Calculated properties

hybrid DFT (HSE06) predicts that La6MoO12 [R-3, no. 148] has an atomic volume of 15.9 Å3/atom.